r²SCAN gives the (21-34) surface of Y3IrO6 in R-3 a surface energy γ of 1.42 J m-2.

r²SCAN gives Mn2Ge in P63/mmc an E_f of -0.15 eV atom⁻¹.

G0W0 from HSE06 with spin-orbit coupling gives arsenopyrite-type RuSbS an E_inv (G0W0, negative for inverted bands) of 1.74 eV and an energy margin of the topological classification (G0W0) of 1.74 eV.

r2SCAN+rVV10 predicts that niccolite (NiAs) has a total magnetic moment per atom of 0.00 μB per atom.